Calculated properties

B2GP-PLYP-D3(BJ)//ωB97X-D3(BJ) run on F⁻ formation from gaseous CH2FCH2F by electron-induced ion-pair dissociation, leaving a rearranged CH2FCH2⁺ fragment, parent molecule: 1,2-difluoroethane (remark: not checked against measurements) finished: thermochemical threshold energy at 0 K = 9.03 eV
B2GP-PLYP-D3(BJ)//ωB97X-D3(BJ) run on the gas-phase ion-pair formation e⁻ + Hf(CF3)Cl3 → Hf(CF3)Cl2⁺ (rearranged) + Cl⁻ + e⁻ (remark: not checked against measurements) finished: thermochemical threshold energy at 0 K = 7.49 eV
B2GP-PLYP-D3(BJ)//ωB97X-D3(BJ) run on gas-phase dissociative electron attachment e⁻ + GeCl3(NHtBu) → GeCl2(NHtBu)⁻ + Cl (remark: not checked against measurements) finished: thermochemical threshold energy at 0 K = 0.79 eV
CCSD(T)//ωB97X-D3(BJ) run on the gas-phase dissociative electron attachment e⁻ + GeH2Cl → GeHCl⁻ + H (remark: not checked against measurements) finished: thermochemical threshold energy at 0 K = 0.63 eV
B2GP-PLYP-D3(BJ)//ωB97X-D3(BJ) run on dissociative electron attachment to gas-phase Ni(CO)3(PH3) producing Ni(CO)3⁻ and PH3 (remark: not checked against measurements; the double hybrid and the other functionals disagree; spin-contaminated) finished: thermochemical threshold energy at 0 K = 0.60 eV
PBE0-D3(BJ)//ωB97X-D3(BJ) run on formation of the SiH⁺/SiH3O⁻ ion pair in electron collisions with free SiH(OSiH3) molecules (remark: not checked against measurements) finished: thermochemical threshold energy at 0 K = 10.10 eV
B2GP-PLYP-D3(BJ)//ωB97X-D3(BJ) run on gas-phase DEA pathway from AcOH to the fragment anion OH⁻ and its neutral counterpart CH3CO, parent molecule: acetic acid (remark: not checked against measurements) finished: thermochemical threshold energy at 0 K = 2.82 eV
B2GP-PLYP-D3(BJ)//ωB97X-D3(BJ) run on the gas-phase ion-pair formation e⁻ + Ni(CO)2(PF3) → Ni(CO)2⁺ + PF3⁻ + e⁻ (remark: not checked against measurements; the double hybrid and the other functionals disagree) finished: thermochemical threshold energy at 0 K = 10.87 eV
B2GP-PLYP-D3(BJ)//ωB97X-D3(BJ) run on PbF⁺ + O + 2e⁻ channel in electron ionization of gaseous PbOF (remark: not checked against measurements) finished: thermochemical threshold energy at 0 K = 10.14 eV
PBE0-D3(BJ)//ωB97X-D3(BJ) run on gas-phase ion-pair formation e⁻ + Rh(Me-amd)(CO) → Rh(CO)⁺ + Me-amd⁻ + e⁻, Me-amd: N,N'-dimethylacetamidinato (remark: not checked against measurements) finished: thermochemical threshold energy at 0 K = 9.32 eV
B2GP-PLYP-D3(BJ)//ωB97X-D3(BJ) run on dissociative attachment process e + MoCl(CO)3 → Cl⁻ + Mo(CO)3 in the gas phase (remark: not checked against measurements) finished: thermochemical threshold energy at 0 K = 0.01 eV
CCSD(T)//ωB97X-D3(BJ) run on I-loss channel forming GaBr2⁻ in DEA to gaseous GaBr2I (remark: not checked against measurements) finished: thermochemical threshold energy at 0 K = -0.32 eV